{"compound": "orthorhombic SnGe4Pb", "space_group": "Imm2", "system": "under 3 GPa", "method": "DFT (r2SCAN)", "lattice parameter a [Å]": 4.212, "unit-cell parameter b [Å]": 4.129, "unit-cell edge length c [Å]": 18.17, "density ρ [g/cm³]": 6.477, "mean NN distance [Å]": 2.523, "mean bond length between the Pb site and its 4 nearest neighbours [Å]": 2.732}
{"compound": "tetragonal TiGe", "space_group": "P4/mmm", "method": "DFT (PBEsol)", "E_f [eV/atom]": -0.04}
{"compound": "orthorhombic Ti2N2O", "space_group": "Cmc21", "method": "DFT (PBEsol)", "remark": "without LO-TO splitting", "highest optical phonon frequency at Γ [cm^-1]": 871}
{"compound": "cubic CdHg3O4", "space_group": "Pm-3m", "method": "DFT-LDA", "mean density of states in a window of roughly ±0.4 eV centred on E_F [states/eV per atom]": 0.259, "maximum phonon frequency at Γ (simulation cell) [cm^-1]": 367.0}
{"compound": "tetragonal Nb2IrPt5", "space_group": "I4/mmm", "system": "-1% strain applied along the [100] axis", "method": "PET-OMat-S (machine-learned potential)", "remark": "without LO-TO splitting", "highest optical phonon frequency at Γ [cm^-1]": 171}
{"compound": "trigonal Pb2GeSe2Te", "space_group": "P3m1", "method": "MACE-MPA-0 (machine-learned potential)", "remark": "without LO-TO splitting", "highest optical phonon frequency at Γ [cm^-1]": 176}
{"compound": "orthorhombic MoPAs", "space_group": "Cmc21", "system": "-1.5% isotropic strain within the (001) plane", "method": "DFT (PBEsol)", "mean density of states in a window of roughly ±0.2 eV centred on E_F [states/eV per atom]": 0.162, "energy relative to the unstrained structure [meV per atom]": 7.588, "mean in-plane stress σ_∥ (positive = tensile) [GPa]": -5.358}
{"compound": "tetragonal Ag2HgSiS4", "space_group": "I-42m", "method": "PET-OMat-S (machine-learned potential)", "remark": "without LO-TO splitting", "highest optical phonon frequency at Γ [cm^-1]": 480}